Calculations on BCaNi2Rh in P4/mmm with r²SCAN yield a real part of the dielectric constant at a wavelength of 633 nm of -10 and an optical dielectric constant (imaginary part, 633 nm) of 22.
With r²SCAN, we obtain for CaGaTeO5 in C2/c a real part of the dielectric constant at a wavelength of 633 nm of 3.5 and an optical dielectric constant (imaginary part, 633 nm) of 0.04.
Calculations on Cu2Pd5Ti in I4/mmm with r²SCAN yield a real part of the dielectric constant at a wavelength of 633 nm of -8.3 and an optical dielectric constant (imaginary part, 633 nm) of 37.
With r²SCAN, we obtain for Bi5O2S5 in C2/m a real part of the dielectric constant at a wavelength of 633 nm of 15 and an optical dielectric constant (imaginary part, 633 nm) of 5.9.